Computed values

an N vacancy with added 2 H near the interface of SiO2 on the polar faces of GaN (1.3 Å into the GaN from interface 1, the Ga face, (0001), of GaN against SiO2) was studied in DFT (r2SCAN) (remark: one site in one model; one charge is only metastable; the defect moves or rebonds away from this site; includes a wider rearrangement of the stack; its depth differs with its charge; the same calculation in HSE06 missed its lab check), where its energy of the +1/0 transition level relative to the valence-band edge of GaN equals 3.41 eV and its energy of the +1/-1 transition level relative to the valence-band edge of GaN equals 2.58 eV.

near-interface N vacancy in Al2SiO5/GaN(0001) (GaN (000-1) N-face against Al2SiO5, interface 2, 3.5 Å into GaN, site bonded to 4 Ga) was studied in DFT (r2SCAN) (remark: one site in one model; not converged with the cell's size; an unsure charge correction; the same calculation in HSE06 missed its lab check), where its energy of the +3/+1 transition level relative to the valence-band edge of GaN equals 0.75 eV.